Calculated properties

4H-SiC, Ru in an interstitial position (Ruᵢ), 4H polytype, charge +1, spin 1/2, about Cs symmetry, nucleus: Si with 4 C at 1.78 to 2.02 Å and 1 Ru at 2.14 Å, 2.14 Å from the atom with the most spin / HSE06 (remark: the isotropic part lacks core polarization) / isotropic ²⁹Si hyperfine coupling a: -3.99 MHz / axial ²⁹Si hyperfine coupling b (A∥ = a + 2b): -6.51 MHz
sinoite (Si₂N₂O), C–P complex (C_N–P_Si), charge -1, spin 1/2, about C1 symmetry, nucleus: Si with 1 O at 1.63 Å and 3 N at 1.73 to 1.75 Å, 2.99 Å from the atom with the most spin / r2SCAN on HSE06 geometries (remark: this charge is never the stable one; the isotropic part lacks core polarization) / isotropic ²⁹Si hyperfine coupling a: 6.42 MHz / axial ²⁹Si hyperfine coupling b (A∥ = a + 2b): -1.17 MHz
diamond cubic Si (Fd-3m), Au on Si's site next to Ga on Si's site, charge -1, spin 1/2, about Cs symmetry, nucleus: Si with 4 Si at 2.35 to 2.37 Å, 2.36 Å from the atom with the most spin, mean of 2 alike / r2SCAN on HSE06 geometries (remark: the isotropic part lacks core polarization) / isotropic ²⁹Si hyperfine coupling a: -18.7 MHz / axial ²⁹Si hyperfine coupling b (A∥ = a + 2b): -3.52 MHz
zinc blende Si₀.₅Ge₀.₅ (F4̄3m, cubic), Zn-on-Si substitution (Zn_Si), an ordered alloy, charge 0, spin 1, about C3v symmetry, nucleus: Si with 4 Ge at 2.40 Å, 6.04 Å from the atom with the most spin, mean of 6 alike / HSE06 (remark: probably depends on the cell's size; the isotropic part lacks core polarization) / isotropic ²⁹Si hyperfine coupling a: -0.95 MHz / axial ²⁹Si hyperfine coupling b (A∥ = a + 2b): -1.12 MHz